Simulation summary

Calculations on the (100) surface of BaPt2Ga2 (space group P21/c) (ending in Ga over Pt and Ba) with DFT-r2SCAN yield a directionally averaged tensile surface stress of 0.9 N/m.

With DFT-r2SCAN, we obtain for the (112) facet of D022-TiGa3 (TiGa3-terminated, with TiGa3 beneath) a surface energy of 1.34 J m-2.

With DFT-r2SCAN, we obtain for a neutral O vacancy in ZnGa2O4 (space group Imma) (site 8h at 0 0.01 0.24, O-rich) a defect formation energy without geometry optimisation of 5.05 eV and a change in total magnetic moment of 0.0 μ_B.

Calculations on monoclinic CaCr(PO4)2 (space group No. 12) with DFT-r2SCAN yield a calculated minimum direct energy gap of 0.52 eV.

Calculations on the (101) facet of tetragonal Co4Pt (space group No. 87) (Co-terminated, with Co and Pt beneath) with DFT-r2SCAN yield a vacuum work function of 4.31 eV.

Calculations on a vacancy of C next to interstitial H in C (space group Fd-3m) with DFT-HSE06 yield an E_b (energy cost of separating the pair) for V_C^{0} + H_i^{+1} → (V_C–H_i)^{+1} of 5.16 eV, an E_b (energy cost of separating the pair) for V_C^{0} + H_i^{0} → (V_C–H_i)^{0} of 6.15 eV, an E_b (energy cost of separating the pair) for V_C^{-1} + H_i^{0} → (V_C–H_i)^{-1} of 6.03 eV and an E_b (energy cost of separating the pair) for V_C^{-1} + H_i^{-1} → (V_C–H_i)^{-2} of 5.52 eV.

With r²SCAN+rVV10, we obtain for triclinic BiTiAsO5 (space group No. 2) a heat of formation of -2.07 eV per atom.

Calculations on the (100) facet of monoclinic Ba2NdBiO6 (space group No. 12) (O-terminated, with 2 Ba beneath, from the bulk band edges) with DFT-r2SCAN (remark: 4f levels left out) yield an ionization energy of 4.47 eV.

Calculations on interstitial oxygen adjacent to substitutional gallium in Ge-I with DFT-r2SCAN (remark: at or just beyond a band edge in HSE06) yield a (−1/+1) thermodynamic transition level above the valence band edge of -0.29 eV.

Calculations on a neutral oxygen-site vacancy in rhombohedral Ba3W2O9 (space group No. 166) (9e site (0.5, 0, 0), under O-rich conditions) with DFT-r2SCAN yield a ΔE_f of 5.67 eV.

Calculations on the (001) facet of tetragonal SrO2 (space group No. 139) (O-terminated, with Sr beneath) with DFT-r2SCAN yield a directionally averaged tensile surface stress of 1.2 N/m.

With r²SCAN+rVV10 with HSE06 band edges, we obtain for lanthanum substituting for mercury in monoclinic Hg2ZnTe3 (space group No. 9) (at (0, 0.08, 0) on Wyckoff site 4a, growth optimized to form this defect) a defect formation energy E^f for a mid-gap Fermi level of 1.37 eV.